[harmonic transition-state theory on rev-vdW-DF2] the reaction MoO2* → MoO* + O* on Mo/Si-terminated tetragonal MoSi2(110) (remark: this method missed its lab check on barriers): log10 of the forward rate constant in s⁻¹ at 200 °C = -2.4, log10 of the forward rate constant in s⁻¹ at 300 °C = 0.2, log10 of the forward rate constant in s⁻¹ at 400 °C = 2.0, log10 of the backward rate constant in site⁻¹ s⁻¹ at 300 °C and unit coverages = 8.4
[harmonic transition-state theory on RPBE//rev-vdW-DF2] dissociation step *Si(CH3)(CHCH2) → *SiCHCH2 + *CH3 on the (111) facet of Cu: log10 of the forward rate constant in s⁻¹ at 200 °C = 1.9, log10 of the forward rate constant in s⁻¹ at 300 °C = 3.9, log10 of the forward rate constant in s⁻¹ at 400 °C = 5.3, log10 of the backward rate constant in site⁻¹ s⁻¹ at 300 °C and unit coverages = 9.6
[harmonic transition-state theory on RPBE//rev-vdW-DF2] *CH3OH → *CH2OH + *H over Rh(111): log10 of the forward rate constant in s⁻¹ at 200 °C = 4.1, log10 of the forward rate constant in s⁻¹ at 300 °C = 5.5, log10 of the forward rate constant in s⁻¹ at 400 °C = 6.5, log10 of the backward rate constant in site⁻¹ s⁻¹ at 300 °C and unit coverages = 6.6, log10 of the reactive sticking coefficient at 300 °C = -10.7
[harmonic transition-state theory on r2SCAN+rVV10//rev-vdW-DF2] NH2(ads) → NH(ads) + H(ads) on Al3Sc(111) with mixed Al/Sc termination (remark: the same calculation in rev-vdW-DF2 missed its lab check on barriers): log10 of the forward rate constant in s⁻¹ at 200 °C = 3.9, log10 of the forward rate constant in s⁻¹ at 300 °C = 5.5, log10 of the forward rate constant in s⁻¹ at 400 °C = 6.7, log10 of the backward rate constant in site⁻¹ s⁻¹ at 300 °C and unit coverages = -1.1
[harmonic transition-state theory on optB88-vdW//rev-vdW-DF2] *CH3CH2C(O)CHCHCCHCH → *CH3CH2C(O)CCHCCHCH + *H over Mo(110) (remark: the same calculation in rev-vdW-DF2 missed its lab check on barriers): log10 of the forward rate constant in s⁻¹ at 200 °C = 10.5, log10 of the forward rate constant in s⁻¹ at 300 °C = 11.1, log10 of the forward rate constant in s⁻¹ at 400 °C = 11.4, log10 of the backward rate constant in site⁻¹ s⁻¹ at 300 °C and unit coverages = 5.9
[harmonic transition-state theory on rev-vdW-DF2] dissociation of adsorbed H2O into adsorbed OH and H on Ru(0001) at an EtCp precoverage of 1.9 nm⁻², supercell area of 1.59 nm² (remark: this method missed its lab check on clean surfaces' barriers): log10 of the forward rate constant in s⁻¹ at 200 °C = 8.0, log10 of the forward rate constant in s⁻¹ at 300 °C = 8.8, log10 of the forward rate constant in s⁻¹ at 400 °C = 9.4, log10 of the backward rate constant in site⁻¹ s⁻¹ at 300 °C and unit coverages = 3.9
[harmonic transition-state theory on optB88-vdW//rev-vdW-DF2] *CH3C(CH2)CH2 → *CH3C(CH)CH2 + *H over W(110) (remark: the same calculation in rev-vdW-DF2 missed its lab check on barriers): log10 of the forward rate constant in s⁻¹ at 200 °C = 10.2, log10 of the forward rate constant in s⁻¹ at 300 °C = 10.8, log10 of the forward rate constant in s⁻¹ at 400 °C = 11.3, log10 of the backward rate constant in site⁻¹ s⁻¹ at 300 °C and unit coverages = 5.9
[harmonic transition-state theory on r2SCAN+rVV10//rev-vdW-DF2] Ti(NH3)F4(ads) → Ti(NH2)F4(ads) + H(ads) on TiN(100) with mixed N/Ti termination (remark: the same calculation in rev-vdW-DF2 missed its lab check on barriers): log10 of the forward rate constant in s⁻¹ at 200 °C = -2.7, log10 of the forward rate constant in s⁻¹ at 300 °C = -0.2, log10 of the forward rate constant in s⁻¹ at 400 °C = 1.5, log10 of the backward rate constant in site⁻¹ s⁻¹ at 300 °C and unit coverages = 1.9
[harmonic transition-state theory on RPBE//rev-vdW-DF2] CH3C(CH)CH2(ads) → CH3C(CH)CH(ads) + H(ads) on IrAl(110) with mixed Al/Ir termination: log10 of the forward rate constant in s⁻¹ at 200 °C = 10.0, log10 of the forward rate constant in s⁻¹ at 300 °C = 10.7, log10 of the forward rate constant in s⁻¹ at 400 °C = 11.2, log10 of the backward rate constant in site⁻¹ s⁻¹ at 300 °C and unit coverages = 5.4
[harmonic transition-state theory on rev-vdW-DF2] dissociation step *CHCHCCCHC → *CHCHC + *CCHC on the (211) facet of Ir (remark: this method missed its lab check on barriers): log10 of the forward rate constant in s⁻¹ at 200 °C = -1.0, log10 of the forward rate constant in s⁻¹ at 300 °C = 1.5, log10 of the forward rate constant in s⁻¹ at 400 °C = 3.2, log10 of the backward rate constant in site⁻¹ s⁻¹ at 300 °C and unit coverages = -2.6
[harmonic transition-state theory on RPBE//rev-vdW-DF2] TaN(10-11) surface reaction C2H5* → C2H4* + H* (ε phase, N-terminated slab): log10 of the forward rate constant in s⁻¹ at 200 °C = 10.8, log10 of the forward rate constant in s⁻¹ at 300 °C = 11.2, log10 of the forward rate constant in s⁻¹ at 400 °C = 11.5, log10 of the backward rate constant in site⁻¹ s⁻¹ at 300 °C and unit coverages = 4.0
[harmonic transition-state theory on RPBE//rev-vdW-DF2] TiSi2(131) surface step CH3NH(ad) → CH2NH(ad) + H(ad) (Strukturbericht C54, Si/Ti-terminated, cell edges a < b < c) (remark: the barrier may be too low, as DFT didn't follow the whole path): log10 of the forward rate constant in s⁻¹ at 200 °C = 1.1, log10 of the forward rate constant in s⁻¹ at 300 °C = 3.1, log10 of the forward rate constant in s⁻¹ at 400 °C = 4.5, log10 of the backward rate constant in site⁻¹ s⁻¹ at 300 °C and unit coverages = 6.0
[harmonic transition-state theory on optB88-vdW//rev-vdW-DF2] reaction Ta(CH3NCH2)(N(CH3)2)* → Ta(N(CH3)2)* + CH3NCH2* on Al-terminated Al3Ta(110) (remark: the same calculation in rev-vdW-DF2 missed its lab check on barriers; a much lower path may exist): log10 of the forward rate constant in s⁻¹ at 200 °C = -6.7, log10 of the forward rate constant in s⁻¹ at 300 °C = -3.2, log10 of the forward rate constant in s⁻¹ at 400 °C = -0.7, log10 of the backward rate constant in site⁻¹ s⁻¹ at 300 °C and unit coverages = 7.6
[harmonic transition-state theory on optB88-vdW//rev-vdW-DF2] the reaction SiH2SiH2* → 2 SiH2* on Si-terminated NiSi2(111) (remark: the same calculation in rev-vdW-DF2 missed its lab check on barriers): log10 of the forward rate constant in s⁻¹ at 200 °C = 0.5, log10 of the forward rate constant in s⁻¹ at 300 °C = 2.6, log10 of the forward rate constant in s⁻¹ at 400 °C = 4.1, log10 of the backward rate constant in site⁻¹ s⁻¹ at 300 °C and unit coverages = 7.2
[harmonic transition-state theory on optB88-vdW//rev-vdW-DF2] dissociation of adsorbed H2O into adsorbed OH and H on Mo/N-terminated β-Mo2N(001) (remark: the same calculation in rev-vdW-DF2 missed its lab check on barriers): log10 of the forward rate constant in s⁻¹ at 200 °C = 8.5, log10 of the forward rate constant in s⁻¹ at 300 °C = 9.2, log10 of the forward rate constant in s⁻¹ at 400 °C = 9.7, log10 of the backward rate constant in site⁻¹ s⁻¹ at 300 °C and unit coverages = 3.1, log10 of the reactive sticking coefficient at 300 °C = -0.1
[harmonic transition-state theory on r2SCAN+rVV10//rev-vdW-DF2] the reaction CH2C(C)CH2* → CH2C(C)CH* + H* on Al-terminated RuAl(100) (remark: the same calculation in rev-vdW-DF2 missed its lab check on barriers): log10 of the forward rate constant in s⁻¹ at 200 °C = -5.7, log10 of the forward rate constant in s⁻¹ at 300 °C = -2.4, log10 of the forward rate constant in s⁻¹ at 400 °C = -0.1, log10 of the backward rate constant in site⁻¹ s⁻¹ at 300 °C and unit coverages = 11.4
[harmonic transition-state theory on optB88-vdW//rev-vdW-DF2] the reaction SiO* → O* + Si* on Si-terminated tetragonal WSi2(112) (remark: the same calculation in rev-vdW-DF2 missed its lab check on barriers): log10 of the forward rate constant in s⁻¹ at 200 °C = 8.3, log10 of the forward rate constant in s⁻¹ at 300 °C = 9.1, log10 of the forward rate constant in s⁻¹ at 400 °C = 9.6, log10 of the reactive sticking coefficient at 300 °C = 0.0
[harmonic transition-state theory on RPBE//rev-vdW-DF2] scission of surface-bound CHC into surface-bound CH and a carbon adatom on Co(0001): log10 of the forward rate constant in s⁻¹ at 200 °C = -2.4, log10 of the forward rate constant in s⁻¹ at 300 °C = 0.3, log10 of the forward rate constant in s⁻¹ at 400 °C = 2.2, log10 of the backward rate constant in site⁻¹ s⁻¹ at 300 °C and unit coverages = 6.0